At the HSE06-D3(BJ)//r2SCAN+rVV10 level, the reaction O-[C3H9Si]* + Ru(EtCp)2 → O-Ru(EtCp)* + [C3H9Si]EtCp (Ru(EtCp)2 = bis(ethylcyclopentadienyl)ruthenium) at a full inhibitor layer of (diethylamino)trimethylsilane (bound by SiMe3(NEt2) + H* → SiC3H9* + C4H11N; 2.8 per nm²), less one molecule per cell, on a-SiO$_{2}$ slab with 4.1 surface OH per nm² (supercell area of 1.45 nm²) (remark: not checked against measurements; one patch of a glass that a learned potential made; the slab has a lower form) shows a reaction energy to the adsorbed products, relative to the separated reactants of 2.99 eV and an E(separated products) − E(separated reactants) of 3.73 eV.

According to r2SCAN+rVV10, the etch step (*Si)GeI3 + I(g) → *Si• + GeI4(g) (I• breaking the last Ge-Si back bond, from the Ge side) on Si(111) with one H on each top Si atom (cell area 1.15 nm²) (remark: without the halogen atom's spin-orbit coupling) has a ZPE(separated products) − ZPE(separated reactants) of 0.00 eV.

At the DFT (r2SCAN) level, a Ga atom (with a share of the trapped electrons; neighbours O at 1.86, 1.87 and 1.90 Å; nearest metal Ga at 2.37 Å; 4.18 Å from the defect) at interstitial H (charge -1; as a hydroxyl; nearest metals Ga at 2.3 Å, Ga at 2.6 Å, In at 2.9 Å, Ga at 2.9 Å and Zn at 3.0 Å) in amorphous InGaZnO4 (cooled at 270 K/ps) (remark: such values missed their lab check; a learned potential made the glass; metals trap two of the electrons, and in HSE06 such forms are almost never as stable as charge +1; includes a lasting rearrangement of the glass; the sign means little, as η is near 1) shows a ⁷¹Ga NMR quadrupolar coupling parameter C_Q of -15.8 MHz and an electric field gradient asymmetry parameter of 0.95.

At the rev-vdW-DF2 level, the reaction CHOH* → COH* + H* on Rh(211) (remark: this method missed its lab check; no saddle, as the path falls straight to the products) shows a maximum energy along the proposed reaction path, relative to the adsorbed reactant of 0.43 eV.

At the r2SCAN+rVV10 level, the reaction Hf(OtBu)4 → Hf(OtBu)3* + OtBu* (Hf(OtBu)4 = tetrakis(tert-butoxo)hafnium) at a full inhibitor layer of aniline (bound by aniline → C6H6N* + ½ H2; 1.9 per nm²), less one molecule per cell, on clean (0001) facet of Ru (supercell area of 1.57 nm²) (remark: not checked against measurements) shows an apparent barrier (transition state vs. separated reactants) of -1.21 eV, a reaction barrier from the adsorbed state of 0.59 eV, an inhibitor-induced shift in transition-state energy (inhibited minus uninhibited surface, each at its best site) of 1.23 eV and a reaction energy to the adsorbed products, relative to the separated reactants of -1.93 eV.